Within PBEsol on rescaled r²SCAN geometries, S bound to the Ti vacancy in tetragonal TiAlN2 [I4_1/amd, tetragonal] (S next to 2 N, one Al atom moved from its own site to a site of Ti) (remark: not checked against measurements; the small cell strains the interstitial, raising its energy; the lone vacancy reconstructs, with one Al atom moved from its own site to a site of Ti) is found to have a ZPE-uncorrected E_bind(S_i–vacancy) with attraction taken as positive of 1.69 eV and a S–vacancy binding energy (relative to interstitial S, positive for attraction, with r2SCAN ZPE correction) of 1.69 eV.
A Na substitutional on Mg paired with a N substitutional on O in periclase (MgO) (charge 0, spin 1, about C2v symmetry, nucleus: Mg with 5 O at 2.02 to 2.12 Å and 1 N at 2.22 Å, 2.22 Å from the atom with the most spin, mean of 4 alike) was studied in PBEsol on HSE06 geometries, where its e²qQ/h for ²⁵Mg equals 0.20 MHz and its site spin magnetisation (Voronoi-cell integration) equals 0.006 electrons.
an unsaturated Ga bond with As_2O back-bonds near the interface of Al2O3 on cation-terminated In0.5Ga0.5As(001) (0.5 Å into the In0.5Ga0.5As from interface 1, the upper cation-terminated (001) face of In0.5Ga0.5As against Al2O3, total charge 0, reaction: among the atoms of Ga• + HCl, a step that breaks As-In, In-O, O-Al and Cl-H and forms In-O, In-Cl, Ga-H and Al-O) was studied in r²SCAN + transition-state theory with a kT/h prefactor (remark: one path at one site in one model; a more direct path may be much lower; an end point may not be fully relaxed; not checked against measurements), where its log10 of the backward rate constant in s⁻¹, including ZPE correction, at 125 °C equals 7.3 and its log10 of the backward rate constant in s⁻¹, including ZPE correction, at 400 °C equals 9.8.
Within HSE06 on r²SCAN geometries, a Zn atom (bonded to 4 O at 1.95 to 2.18 Å) in amorphous In-Zn oxide (In:Zn = 1:3) (defect-free, quenched sample 5) (remark: such values missed their lab check; a learned potential made the glass) is found to have a ⁶⁷Zn NQCC (C_Q) of -25.5 MHz.
A Cl atom (bonded to P) of intact adsorbed PCl3 on bare Ru(0001) (coverage 0.99 per nm²) was studied in r²SCAN on r²SCAN+rVV10 geometries (remark: at best metastable, as a reacted form is lower), where its ground-state q_Bader(Cl) equals -0.52 e, its Bader charge on core-ionised Cl, counting the hole's positive charge equals 0.03 e and its number of electrons gained by the adsorbate on core-hole formation from Bader analysis, which overestimates the charge transfer equals 0.83.
Within r²SCAN+rVV10, rock salt ZnO with Na on 4.17% of the cation sites and compensating vacancies on 2.08% of the O sites (stress-free, one quasi-random Zn46Na2O47 cell) is found to have an ECN(Zn) of 5.8, a mean bond distance of Zn to its bonded neighbours of 2.119 angstrom, an ECN(Na) of 6.0, a mean bond distance of Na to its bonded neighbours of 2.260 angstrom, an ECN(O) of 5.9 and a mean bond distance of O to its bonded neighbours of 2.123 angstrom.
Within r²SCAN-D4/SMD//B3LYP-D4, the aqueous cleavage of the Ti-O bond of TiF3-OTi(OH)3 (a cluster model of TiO2) by F⁻ (3 further explicit waters, etchant at 1 mol/L, a path on which the metal first binds the new group) (remark: this method missed its lab check; includes the metal's uptake of water; the metal may hold too few waters; forms with a further bridge, which can be much lower, were left out) is found to have a Gibbs energy ΔG of the post-reactive complex relative to the reactants at infinite separation (25 °C) of -51.3 kJ mol⁻¹.
A N substitutional on O paired with a F substitutional on O in tetragonal rutile SnO2 (charge +1, spin 1/2, about C2v symmetry, nucleus: Sn with 5 O at 2.03 to 2.07 Å and 1 N at 2.15 Å, 2.15 Å from the atom with the most spin) was studied in HSE (remark: the isotropic part lacks core polarization), where its smallest-magnitude ¹¹⁹Sn A-tensor principal component equals 234 MHz, its principal ¹¹⁹Sn hyperfine coupling constant of intermediate magnitude equals 236 MHz and its principal ¹¹⁹Sn hyperfine coupling constant of largest magnitude equals 261 MHz.
gaseous SiF4 (name: silicon tetrafluoride) was studied in binary-encounter-Bethe (BEB) theory on G0W0 levels//ωB97X-D3(BJ) (remark: not checked against measurements), where its total electron ionization cross section at 500 eV equals 4.05 Å² and its total electron ionization cross section at 1000 eV equals 2.59 Å².
Within r²SCAN+rVV10, Pt on Cd's site in wurtzite CdS [P63mc] (remark: this charge state isn't settled) is found to have a Q_Bader(Pt), q = +1 of 0.45 e.
A Cd substitutional on In in cubic ordered In0.75Al0.25As [P-43m, cubic] (an ordered alloy) was studied in r²SCAN+rVV10, where its no. of unpaired e⁻ (charge 0) equals 1, its no. of unpaired e⁻ (charge -1) equals 0.0 and its local magnetic moment on the Cd atom in charge state 0, within its PAW sphere equals 0.03 μ_B.
The ligand transfer F* + Hhfac → hfac* + HF, which hands hfac to the added Zn atom (originally bonded to 5 F) on ZnF2(110) with one added ZnF2 unit (1.65 nm² cell) was studied in HSE06-D3(BJ)//r²SCAN+rVV10 (remark: r2SCAN+rVV10 missed its lab check on barriers), where its E(TS) − E(adsorbed state) equals 0.56 eV, its transition-state energy vs. reactants at infinite separation equals -0.69 eV and its backward barrier from the adsorbed product state equals 0.46 eV.
Within HSE, interstitial H near the interface of amorphous HfO2 on amorphous Al2O3 (2.7 Å into the amorphous HfO2 from interface 1, bonded to 1 O at charge +1, bonded to 2 Hf at charge -1, Fermi level at the VBM of amorphous HfO2, against H2 molecules) (remark: one site in one model; includes a wider rearrangement of the stack; its depth differs with its charge; not checked against measurements) is found to have a formation energy (q = +1) of -3.21 eV.
Within PBE0-D3(BJ)//ωB97X-D3(BJ), the gas-phase formation of Y(HCOO)Cl2 and HCl from YCl3 and HCOOH by protonolysis (remark: the same calculation in ωB97M-V missed its lab check on transition metals' reaction enthalpies) is found to have an enthalpy of reaction at 298 K of -46.1 kJ mol⁻¹.
Within GGA-PBEsol, the band of the umbrella of CH3 bonded to C (mixed with the antisymmetric deformation of CH3 bonded to C; one mode per cell) at the reacting site before the step Et* + H* → C2H6 (earlier: C2H6 dissociates at a bond to H) on pristine Rh(111) slab (1.0 nm² cell) (remark: such values missed their lab check in r2SCAN+rVV10) is found to have a band position (harmonic approximation) of 1350 cm^-1.
Within rev-vdW-DF2//r²SCAN+rVV10, the reaction OH(surface) + 1/2 Br2(g) → Br(surface) + 1/2 O2(g) + 1/2 H2(g) on AlN(10-10) with 1.1 × 10¹⁴ OH cm⁻² replaced by Br, starting from one OH per top Al and one H per top N (0.93 nm² cell) (remark: not checked against measurements; the starting surface has a lower form) is found to have an average reaction energy from zero to this coverage of 1.84 eV.